First-principles data

## Sm<sub>2</sub>Cu<sub>2</sub>Cd(201) slab (P4/mbm)
r2SCAN results
vacuum work function: 3.36 eV

## Sc<sub>3</sub>GaC(310) slab (Pm-3m)
r2SCAN results
vacuum work function: 3.11 eV

## keithconnite (Pd<sub>20</sub>Te<sub>7</sub>), (01-12) facet
r2SCAN results
vacuum work function: 4.74 eV

## ThRu2Ge2 (I4/mmm), (103) surface
r2SCAN+rVV10 results
vacuum work function: 4.16 eV

## TaMo<sub>4</sub>(114) slab (I4/mmm)
r2SCAN results
vacuum work function: 3.89 eV

## YCu2P2 (P-3m1), (10-13) surface
r2SCAN results
vacuum work function: 4.85 eV

## Ca<sub>5</sub>Pd<sub>6</sub>Ge<sub>6</sub>(211) slab (Im-3m)
r2SCAN results
vacuum work function: 3.63 eV

## anti-CdI2-type Ti<sub>2</sub>O(0001) slab (P-3m1)
r2SCAN results
vacuum work function: 4.47 eV

## insizwaite (PtBi<sub>2</sub>), (210) facet
r2SCAN results
vacuum work function: 4.35 eV

## TaW8 (I4/mmm), (301) surface
r2SCAN+rVV10 results
vacuum work function: 4.90 eV

## Sc<sub>2</sub>RuIr(111) slab (Fm-3m)
r2SCAN results
vacuum work function: 3.66 eV

## Au<sub>3</sub>Cd(111) slab (Pm-3m)
r2SCAN results
vacuum work function: 4.83 eV

## YRh4Ge2 (Pnma), (103) surface
r2SCAN results
vacuum work function: 3.85 eV

## La<sub>4</sub>Cu(310) slab (I4/m)
PBEsol results
vacuum work function: 3.13 eV

## CaAu<sub>2</sub>(011) slab (Imma)
r2SCAN results
vacuum work function: 3.77 eV

## Y<sub>11</sub>Ag<sub>4</sub>In<sub>9</sub>(230) slab (Cmmm)
r2SCAN results
vacuum work function: 3.78 eV

## MgAg5Al2 (Immm), (110) surface
r2SCAN results
vacuum work function: 3.88 eV

## AlTiN<sub>2</sub>(10-14) slab (R-3m)
r2SCAN results
vacuum work function: 2.68 eV

## MnFe4 (Fmmm), (102) surface
r2SCAN results
vacuum work function: 3.78 eV

## Hf<sub>2</sub>CuGe<sub>4</sub>(021) slab (Cmcm)
r2SCAN results
vacuum work function: 4.60 eV

## La<sub>6</sub>FeTl<sub>2</sub>(001) slab (C2/m), treated as non-magnetic
r2SCAN+rVV10 results
vacuum work function: 2.94 eV

## ZrTa2C3 (Immm), (103) surface
r2SCAN results
vacuum work function: 3.31 eV

## Ca<sub>5</sub>GeSi<sub>2</sub>(102) slab (I4/mcm)
PBEsol results
vacuum work function: 3.03 eV

## ScNiAl2 (Cmcm), (170) surface, no spin
r2SCAN results
vacuum work function: 3.58 eV